Calculated properties

[r2SCAN+rVV10//rev-vdW-DF2] the reaction H2O* → OH* + H* on Mo(110) precovered with 2.3 (EtCp) per nm², 1.75 nm² cell (remark: not checked against measurements): ΔE_rxn (species adsorbed separately) = -1.72 eV
[RPBE//rev-vdW-DF2] the reaction CHNH* → HCN* + H* on Pt(111) (remark: not checked against measurements): ΔE_rxn (species adsorbed separately) = 0.51 eV
[rev-vdW-DF2] reaction Ir(EtCp)(cod)* + O* → Ir(cyclo[CH2CH2CHCHCH2CHCHCH])(EtCp)* + OH* on Ir(100), cod: 1,5-cyclooctadiene (remark: this method puts whole depositions too far uphill; an adsorbate's ring lies on the surface, and has nearly left its metal): ΔE_rxn (species adsorbed separately) = -3.16 eV
[RPBE//rev-vdW-DF2] the reaction ZrBr4* + AlH3* → AlH3Br* + ZrBr3* on Al-terminated D023-ZrAl3(110) (remark: this method puts whole depositions too far uphill): ΔE_rxn (species adsorbed separately) = 0.56 eV
[r2SCAN+rVV10//rev-vdW-DF2] SiCl3OC(CH3)(CHC(CH3)(O))* → acac* + SiCl3* step on NiSi(010) (Ni/Si termination, axes b < a < c), acac: acetylacetonate (remark: not checked against measurements; a lower, chelated state may have been missed): ΔE_rxn (species adsorbed separately) = -1.18 eV
[rev-vdW-DF2 on r2SCAN+rVV10 geometries] amorphous SiOCN containing 11 atomic percent hydrogen (modeled as Si40O40N18C10H14), reaction Si-N + HBr → Si-Br + H-N of one molecule with one Si-N bond, one typical site, bond length 1.74 Å, attacked Si bound to 3 O and 1 N, leaving N bound to 1 H and 2 Si with angles of 107° and 139° to that bond (remark: the same calculation in r2SCAN+rVV10 missed its lab check on reaction energies; the glass is a bond-switching model; the attacked bond doesn't fully break): ΔE_rxn (vs. free molecule + empty glass, negative = favourable) = 1.02 eV
[optB88-vdW//rev-vdW-DF2] the reaction Al(CH3)3* + WO2Cl2* → Al(CH3)3Cl* + WO2Cl* on W(110) (remark: this method puts whole depositions too far uphill; a pose with a barely broken bond is lower; a bond is so stretched that an adsorbate may be little more than its pieces): ΔE_rxn (species adsorbed separately) = -0.67 eV
[RPBE//rev-vdW-DF2] splitting of CF3C(O)2CC(CF3)O* into co-products CC(CF3)O* and CF3C(O)O* on the (100) face of rhodium (remark: not checked against measurements): ΔE_rxn (species adsorbed separately) = -1.36 eV